Simulation summary

With HSE06, we obtain for CdInGaSe2Te2 (space group C2) a hole mass (harmonic mean over directions) of 0.303 m_e and an energy of mixing from CdGa2Se2Te2 and CdIn2Se2Te2 in the C2 structure of -1.521 meV/atom. Calculations on AgSeO3 (space group P21/m) (+4.5% biaxial strain in the (001) plane) with PBEsol yield an energy relative to the unstrained cell of 17.67 meV/atom and a mean in-plane stress, positive in tension of 4.643 GPa. With AM05, we obtain for tetragonal ZrTi2CuCd2 (space group I4/mmm) a net magnetic moment of 0.11 μB per atom. Calculations on tetragonal TaVMn4Ga2 (space group I4/mmm) with PBEsol (remark: doubtful) yield a bulk modulus of 204 GPa. Calculations on hexagonal Ga2Sb (space group P63/mmc) with WC yield a density of states within about 0.4 eV of the Fermi level of 0.367 states/eV per atom. Calculations on trigonal HfZr2SiC4 (space group P3m1) (-0.75% biaxial strain in the (11-20) plane) with PBEsol yield a calculated smallest direct gap of 0.864 eV. Calculations on orthorhombic TaNbMn (space group Ima2) with r2SCAN+rVV10 yield a formation energy of 0.13 eV per atom. With PBEsol, we obtain for tetragonal BAl4As4Sb (space group I-4m2) (+3% shear strain between [100] and [001]) a lowest optical phonon at the zone centre (negative if imaginary) of 52.61 cm⁻¹. With MACE-MPA-0 (machine-learned potential), we obtain for monoclinic Ca6Al2O (space group C2/m) (remark: without LO-TO splitting) a highest zone-center phonon frequency of 266 cm⁻¹. Calculations on rhombohedral MnPtO3 (space group R-3) with PBEsol+DMFT yield a largest lasting moment of a d shell in the paramagnet of 4.792 μB and a largest instantaneous moment of a d shell of 4.814 μB. With r2SCAN+rVV10, we obtain for hexagonal NiZn2Al6 (space group P-62m) a density of states within about 0.2 eV of the Fermi level of 0.282 states/eV per atom. With PBEsol+SOC, we obtain for tetragonal Sc2BiO2 (space group I4/mmm) a density of states within about 0.2 eV of the Fermi level of 0.123 states/eV per atom.